DFT results

formula; symmetry; case; functional; remark; result
Sr2AgCuS2F2; No. 115; -; TASK; -; median optical transition energy 7.660 eV
SrSbAsO6; No. 149; -; SCAN; -; median optical transition energy 10.51 eV
magnesium telluride MgTe; No. 225; ε_[001] = +0.5%, uniaxial; HSE06+BSE; -; median optical transition energy 4.262 eV
scheelite-type ZrSiO4; -; external pressure of 12 GPa; DFT-PBEsol; -; median optical transition energy 9.574 eV
TiZr2S5Se; No. 8; (001) biaxial strain, ε = -1.5%; r2SCAN+D3(BJ); -; "median optical transition energy 3.159 eV; strain energy per atom 3.032 meV atom⁻¹; average in-plane normal stress (+ tensile, − compressive) -1.406 GPa"
cesium thallium selenide CsTlSe; No. 129; -; HSE06+BSE; -; median optical transition energy 3.759 eV
SrCuSeF; No. 129; (001) biaxial strain, ε = -0.75%; DFT-PBEsol; -; "median optical transition energy 5.155 eV; strain energy per atom 0.795 meV atom⁻¹; average in-plane normal stress (+ tensile, − compressive) -0.804 GPa"
CuCNTe; No. 186; -; HSE06+BSE; -; median optical transition energy 4.555 eV
Ag3PO4; P-43n; +2.25% biaxial strain in the (001) plane; DFT-r2SCAN; -; "median optical transition energy 8.129 eV; strain energy per atom 3.749 meV atom⁻¹; average in-plane normal stress (+ tensile, − compressive) 2.083 GPa"
SrAg2SnS3Se; No. 4; -; GW (G0W0@r2SCAN); -; median optical transition energy 6.047 eV
GeHfO3; No. 99; -; DFT-HSE06; doubtful: two programs disagree under PBEsol; median optical transition energy 8.019 eV
MgMoN2; P63/mmc; +1.5% shear strain between [11-20] and [0001]; DFT-PBEsol; -; "median optical transition energy 4.669 eV; strain energy per atom 1.208 meV atom⁻¹; shear stress σ_s 2.686 GPa"
AgBi2S3F; No. 11; -; DFT-PBEsol; -; median optical transition energy 3.095 eV
lead aluminum tantalum oxide Pb2AlTaO6; No. 123; -; G0W0+BSE; -; median optical transition energy 6.701 eV
Cs2H2SSe; P-1; -; DFT-r2SCAN; -; median optical transition energy 8.256 eV
β-PbO; Pbcm; -; DFT-r2SCAN; -; median optical transition energy 5.210 eV
beryllium zinc telluride BeZn2Te3; No. 36; -; DFT-r2SCAN; -; median optical transition energy 5.087 eV
Sb2S3; No. 11; -; r2SCANh; -; median optical transition energy 3.555 eV
Ca4TeSF4; No. 65; uniaxially strained by +2.4% along [010], zero transverse strain; DFT-r2SCAN; -; "median optical transition energy 6.240 eV; strain energy per atom 3.267 meV atom⁻¹; uniaxial tensile stress (negative in compression) 2.743 GPa"
Sr8SnPbO12; R-3; -; DFT-PBEsol; -; median optical transition energy 7.907 eV
SrMg3Ge8O20; Pm; -; DFT-PBEsol; -; median optical transition energy 9.875 eV
Sr4GeSeBr2; No. 10; -; DFT-r2SCAN; -; median optical transition energy 2.958 eV
gamma-Si3N4; Fd-3m; -1.5% biaxial strain in the (111) plane; TM; -; "median optical transition energy 10.53 eV; strain energy per atom 10.29 meV atom⁻¹; average in-plane normal stress (+ tensile, − compressive) -13.37 GPa"
sodium aluminum gallium fluoride Na4AlGaF10; No. 12; under +1.8% shear between [100] and [010]; DFT-r2SCAN; -; "median optical transition energy 16.45 eV; strain energy per atom 0.209 meV atom⁻¹; shear stress σ_s 0.320 GPa"